The reaction [C2F3O2]* + Hf(NMe2)4 → NMe2* + [C2F3O2]Hf(NMe2)3* (Hf(NMe2)4 = tetrakis(dimethylamido)hafnium) at a full inhibitor layer of CF3COOH (bound by CF3COOH + OH* → C2O2F3* + H2O; 4.2 per nm²) on a-HfO2 with a surface OH coverage of 6.7 per nm² (cell footprint 1.19 nm², gas pressure set to 10 Pa) was studied in transition-state theory on r2SCAN+rVV10 (remark: not checked against measurements; from a constrained structure, not a true saddle; one patch of a glass that a learned potential made; the constraint may raise the top; the top lies beyond the product, and no barrier on the way was located; with estimated vibrations), where its log10(ν / s⁻¹) of the reaction out of the adsorbed state at 250 °C equals 7.5.
Within HSE, Mn on Ga's site in InGaZnO4 [P2/m] (with its cations ordered, net spin 4 μB at charge 0 and 5 μB at charge -1) (remark: from an extrapolated curve; such values missed their lab check) is found to have a relaxation energy in charge state -1, from the equilibrium geometry of charge state 0 of 1.41 eV and a Huang-Rhys parameter for charge state -1, from the relaxed geometry of charge state 0 of 37.
Within r2SCAN on r2SCAN+rVV10 geometries, an O atom (in H5HfO3Si; bonded to H and Hf; accepting an H bond from O; one of 2 alike) of the adsorbed product of the step Hf-O-H* + SiH3(NiPr2) → Hf-O-SiH3* + HNiPr2 (earlier: HfCl4 binds at O-H and loses Cl as HCl, then H2O replaces the grafted group's Cl with OH, releasing HCl (three times)) on α-cristobalite SiO2(101) surface with 4.9 single silanol groups per nm² (surface concentration Γ = 0.61 nm⁻²) (remark: the product may have lower forms) is found to have a Q_Bader of O (ground state) of -1.30 e, a Bader charge on O in the core-hole state, including the charge of the hole of -0.92 e, an increase in the adsorbate's Bader electron population with the core hole (an overestimate of the charge transfer) of 0.16 and a full span of initial-state O 1s XPS shifts within the set of like atoms (highest − lowest) of 0.07 eV.
Y–Ga co-doped polar o-phase Hf0.5Zr0.5O2 (Pca2_1) with Y on 6.25% and Ga on 6.25% of cation sites, compensated by vacancies on 3.12% of O sites (stress-free, Hf14Zr14Y2Ga2O62 SQS supercell, one configuration) was studied in r²SCAN (remark: not checked against measurements), where its VRH bulk modulus equals 193 GPa and its shear modulus (Voigt–Reuss–Hill average) equals 87 GPa.
a two-atom system of uncharged Mn and Y in free space (lowest-energy state found, with respect to the isolated atoms) was studied in scalar-relativistic ωB97M-V (remark: not checked against measurements), where its interatomic potential energy U(r) at r = 2 Å equals 1.292 eV and its interatomic potential energy U(r) at r = 2.2 Å equals 0.635 eV.
An O atom (bonded to 4 In at 2.15 to 2.31 Å) (the lower in coupling of 2 such) in amorphous In-Zn oxide (In:Zn = 5:1) (defect-free, quenched sample 1) was studied in r2SCAN with semicore states (remark: such values missed their lab check; a learned potential made the glass; the sign means little, as η is near 1), where its oxygen-17 quadrupolar coupling C_Q equals 2.39 MHz.
Within r2SCAN+rVV10, the etch step *Ga + *OH + HBr(g) → *Ga-Br + H2O(g) (HBr turning OH into H2O) on GaN(10-10) with each topmost Ga capped by one OH and each topmost N by one H (0.99 nm² slab model) (remark: the saddle covers only a later part of the step) is found to have a theoretical gap between the highest occupied and lowest unoccupied levels of the thin slab at the TS, including surface states of 2.87 eV.
Within scalar-relativistic r2SCAN, a two-atom system of uncharged Ar and Sr in free space (lowest state identified, spin-unrestricted SCF) is found to have a net unpaired electron count at an internuclear distance of 2 Å of 0.00, a net unpaired electron count at an internuclear distance of 2.2 Å of 0.00, a net unpaired electron count at an internuclear distance of 2.4 Å of 0.00, a net unpaired electron count at an internuclear distance of 2.6 Å of 0.00, a net unpaired electron count at an internuclear distance of 2.8 Å of 0.00 and a net unpaired electron count at an internuclear distance of 3 Å of 0.00.
Within HSE06 on r2SCAN geometries, an O atom (bonded to 1 In, 1 Ga and 2 Zn; 3.30 Å from the defect) at an O vacancy (charge 0; the missing O was bonded to 3 In and 1 Zn; nearest metals In at 1.8 Å, Zn at 1.8 Å, In at 2.5 Å, In at 3.1 Å and Zn at 3.6 Å) in In-Ga-Zn oxide (amorphous, 4:2:3 metal atomic ratio) (remark: such values missed their lab check; a learned potential made the glass) is found to have an oxygen-17 quadrupolar coupling C_Q of -2.29 MHz.
Ge-doped polar orthorhombic Hf0.5Zr0.5O2 (Pca2₁) with Ge on 6.25% of cation sites ((111) film, biaxial strain ε = +2%, one Hf15Zr15Ge2O64 quasirandom cell, lowest-lying unconstrained +P to −P path found, 32 f.u.) was studied in r²SCAN (remark: not checked against measurements), where its ferroelectric switching energy barrier equals 16.9 meV per formula unit.
gaseous ScMe2 (name: dimethylscandium) was studied in ωB97M-V//ωB97X-D3(BJ), where its Sc(4s) character of the hole left by vertical ionisation equals 49 %, its Sc(3d) character of the hole left by vertical ionisation equals 35 %, its vacated-MO fraction outside the free atoms' occupied AO shells (vertical ionization) equals 15 % and its RMS radius of the orbital vacated by vertical ionization equals 1.8 Å.
A surface N atom (bonded to 2 Si, and to Si of the adsorbate; 0.2 Å below the adsorbate-free surface's top heavy atom) beside intact adsorbed SiCl4 on pristine (0001) facet of β-phase Si3N4 (surface concentration Γ = 0.67 nm⁻²) was studied in PBEsol ΔSCF on r2SCAN+rVV10 geometries (remark: its lab check passed, but had no case like this; the surface is metastable, as it has a lower form; at best metastable, as a reacted form is lower), where its binding energy E_b of the nitrogen 1s level with respect to the vacuum level of the surface without adsorbates (calibrated to one measured line) equals 403.86 eV and its XPS chemical shift of N 1s from the substrate component equals 1.04 eV.
The initial uptake of tetrakis(dimethylamido)hafnium after the inhibitor bis(dimethylamino)dimethylsilane (100 Pa; a full layer wherever it stays) on adsorbate-free W(110) paired with AlN(0001) bearing one NH2 or NH3 on each surface Al atom in a 3:1 ratio (precursor supplied at 10 Pa) was studied in transition-state theory on r2SCAN+rVV10 (no better than guessing on published processes) (remark: this method missed its lab check on sticking probabilities; first steps on ideal surfaces, not a film's selectivity; this approach missed its lab check on selectivity; uptake on W(110) may be too high), where its lg of the substrate-to-substrate uptake rate ratio, W(110) divided by AlN, T = 150 °C equals -10.6, its lg of the substrate-to-substrate uptake rate ratio, W(110) divided by AlN, T = 250 °C equals -9.0 and its lg of the substrate-to-substrate uptake rate ratio, W(110) divided by AlN, T = 350 °C equals -8.0.
Within detailed balance with unit sticking on RPBE//rev-vdW-DF2, adsorbed SiI3OH on Si-terminated Mo3Si(110) (remark: the same calculation in rev-vdW-DF2 missed its lab check on binding energies) is found to have a log₁₀ of the desorption rate coefficient in s⁻¹ at 200 °C of 10.9, a log₁₀ of the desorption rate coefficient in s⁻¹ at 300 °C of 12.1 and a log₁₀ of the desorption rate coefficient in s⁻¹ at 400 °C of 12.9.
a two-atom system of uncharged Ge and Cd in free space (lowest-energy state found, with respect to the isolated atoms) was studied in scalar-relativistic ωB97M-V (remark: not checked against measurements), where its interatomic potential energy U(r) at r = 2.4 Å equals -0.404 eV.
Within HSE06 ΔSCF on r2SCAN geometries, an O atom (of a hydroxyl; neighbours Ga at 1.93 Å (which has 5 O), In at 2.33 Å (4 O); H at 0.975 Å; 0.98 Å from the defect) at interstitial H (charge -1; as a hydroxyl; nearest metals Ga at 2.5 Å, Ga at 2.6 Å, Zn at 2.6 Å, In at 2.8 Å and Ga at 2.8 Å) in amorphous In-Ga-Zn oxide (In:Ga:Zn = 1:2:1) (remark: a learned potential made the glass; it may ionize in a larger cell; metals trap two of the electrons, and in HSE06 such forms are almost never as stable as charge +1; without the cell's charged background, about 0.2 eV higher per unit of positive charge) is found to have an O 1s core-level binding energy shift relative to the O average in the defect-free film of -0.14 eV.